C₁₇H₁₂Cl₂N₂O₂Pb in P1̄, No. 2 by r2SCAN+rVV10 -> C24 1.5 GPa, C25 1.4 GPa, C26 1.8 GPa, C34 0.5 GPa, C35 0.5 GPa, C36 0.0 GPa